Calculated properties

r2SCAN gives the BaLa<sub>2</sub>Se<sub>2</sub>F<sub>4</sub>(001) surface (I4/mmm) a surface energy σ of 0.31 J m-2.

LDA gives the Sc<sub>6</sub>Mg<sub>2</sub>Zn(110) surface (I4/mmm) a surface energy σ of 1.24 J m-2.

r2SCAN gives the LiLaMg<sub>2</sub>(110) surface (F-43m) a surface energy σ of 0.85 J m-2.

r2SCAN gives the Mg<sub>6</sub>Pt<sub>3</sub>Sn(001) surface (P4/mmm) a surface energy σ of 0.58 J m-2.

LDA predicts that the HgInPb<sub>3</sub>Bi(30-32) surface (P-6) has a surface energy σ of 0.48 J m-2.

r2SCAN predicts that the (011) surface of VW4Mo4 (Fmmm) has a surface energy σ of 3.44 J m-2.

r2SCAN+U gives the triclinic NiV<sub>2</sub>O<sub>6</sub>(100) surface a surface energy σ of 0.72 J m-2.

r2SCAN predicts that the V<sub>3</sub>AlC<sub>2</sub>(10-10) surface (P6<sub>3</sub>/mmc) has a surface energy σ of 2.20 J m-2.

r2SCAN gives the ScSbO<sub>4</sub>(010) surface (Cmmm) a surface energy σ of 0.78 J m-2.

r2SCAN gives the (10-14) surface of TlBiTi2O6 (R3m) a surface energy σ of 0.65 J m-2.

PBEsol gives the RhSn(0001) surface (P-62m) a surface energy σ of 1.41 J m-2.

r2SCAN predicts that the LiDy<sub>2</sub>NbO<sub>6</sub>(01-15) surface (R3) (remark: may be polar) has a surface energy σ of 1.48 J m-2.

r2SCAN predicts that the HgAs<sub>2</sub>(321) surface (I4<sub>1</sub>22) has a surface energy σ of 0.34 J m-2.

PBEsol predicts that the TaNbGeSi<sub>3</sub>(102) surface (P4mm) has a surface energy σ of 2.08 J m-2.

r2SCAN gives the VO<sub>2</sub>(001) surface (C2/m) a surface energy σ of 0.61 J m-2.

r2SCAN+rVV10 predicts that the Bi<sub>2</sub>Sb<sub>2</sub>Te(10-14) surface (R-3m) has a surface energy σ of 0.39 J m-2.

r2SCAN+rVV10 gives the HgZn<sub>3</sub>Se<sub>4</sub>(230) surface (Pmn2<sub>1</sub>) a surface energy σ of 0.43 J m-2.

r2SCAN predicts that the (100) surface of PbHfO3 (I4/m) has a surface energy σ of 0.43 J m-2.

r2SCAN+rVV10 predicts that the TlScTe<sub>2</sub>(10-14) surface (R-3m) has a surface energy σ of 0.40 J m-2.

r2SCAN gives the Ti3P-type Ta<sub>3</sub>Ge(110) surface a surface energy σ of 2.07 J m-2.

r2SCAN+rVV10 gives the (11-20) surface of BeSe (P63mc) a surface energy σ of 0.68 J m-2.

r2SCAN+rVV10 gives the (331) surface of BN (F-43m) (remark: may be polar) a surface energy σ of 4.35 J m-2.

r2SCAN gives the Mg<sub>2</sub>ZnN<sub>2</sub>(0001) surface (R-3m) a surface energy σ of 0.98 J m-2.

r2SCAN+rVV10 gives the BiSbS<sub>3</sub>(100) surface (Pnma) a surface energy σ of 0.25 J m-2.